Computed values

Within r2SCAN meta-GGA, CoScCrO₄ (P4₁22, tetragonal) is found to have a shear modulus of 73 GPa and a Young's modulus of 194 GPa. RbNaLiTlF6 (P21) was studied in r2SCAN meta-GGA, where its shear modulus equals 14 GPa and its Young's modulus equals 37 GPa. Within r²SCAN+U+rVV10, Cu₂Si₂O₅ (P2/c, monoclinic) is found to have a shear modulus of 22 GPa and a Young's modulus of 56 GPa. InW3Te3 (P63/m) was studied in r²SCAN+rVV10, where its shear modulus equals 27 GPa and its Young's modulus equals 67 GPa. TiMnSn4 (P6222) was studied in r2SCAN meta-GGA, where its shear modulus equals 34 GPa and its Young's modulus equals 88 GPa. Within r²SCAN+U, CaNi14FeO16 (Cmmm) is found to have a shear modulus of 104 GPa and a Young's modulus of 265 GPa. Pd₃S₈ (R3̄, rhombohedral) was studied in r2SCAN meta-GGA, where its shear modulus equals 21 GPa and its Young's modulus equals 58 GPa. Zr₃Nb₃CN₅ (P4mm, tetragonal) was studied in r2SCAN meta-GGA, where its shear modulus equals 153 GPa and its Young's modulus equals 388 GPa. Within r²SCAN+rVV10, La12PdBi6Se5 (C2/m) is found to have a shear modulus of 31 GPa and a Young's modulus of 78 GPa. Zr₆SiSb₂ (P6̄2m, hexagonal) was studied in r2SCAN meta-GGA, where its shear modulus equals 66 GPa and its Young's modulus equals 167 GPa. Within r2SCAN meta-GGA, Dy2O3 (R-3m) is found to have a shear modulus of 45 GPa and a Young's modulus of 123 GPa. In the lab, Dy2O3 (Ia-3) shows a Young's modulus of 170 GPa (nonporous). In the lab, Dy2O3 (Mn2O3 type, Ia-3) shows a shear modulus of 64.4 GPa (polycrystal, 298 K, resonance). Within r2SCAN meta-GGA, Sc₅As₄Se (Immm, orthorhombic) is found to have a shear modulus of 63 GPa and a Young's modulus of 154 GPa. HfPd₂Pt₆ (P6₃/mcm, hexagonal) was studied in r2SCAN meta-GGA, where its shear modulus equals 76 GPa and its Young's modulus equals 206 GPa. Within r2SCAN meta-GGA, Na₂WO₄ (Cmcm, orthorhombic) is found to have a shear modulus of 20 GPa and a Young's modulus of 52 GPa. Within r²SCAN+U+rVV10, CoSeO3·H2O (P21/c) is found to have a shear modulus of 24 GPa and a Young's modulus of 58 GPa. Within r²SCAN+rVV10, BaTm2Se4 (Pnma) is found to have a shear modulus of 33 GPa and a Young's modulus of 84 GPa.